Crystal; Theory; Electronic dielectric constant; Static dielectric constant
amorphous Sb21Se79; r²SCAN+rVV10; 8.63; 14.5
amorphous Sb22Se78; r²SCAN+rVV10; 8.85; 14.7